Computed values

- Ru2PtAl3 (Cmmm): hybrid DFT (HSE06) wavenumber of the lowest-lying optical phonon at the Brillouin zone centre (negative if imaginary) 112.9 cm-1
- LaCu2InO4 (P-3m1): DFT (r2SCAN) wavenumber of the lowest-lying optical phonon at the Brillouin zone centre (negative if imaginary) 30.20 cm-1
- Ru3WO8 (Immm): DFT-PBEsol wavenumber of the lowest-lying optical phonon at the Brillouin zone centre (negative if imaginary) -223.1 cm-1
- Rb2ThSnS4 (P2/m): DFT-PBEsol wavenumber of the lowest-lying optical phonon at the Brillouin zone centre (negative if imaginary) 44.60 cm-1, ε_∞ (isotropic average) 6.036, isotropically averaged refractive index n(λ → ∞) 2.457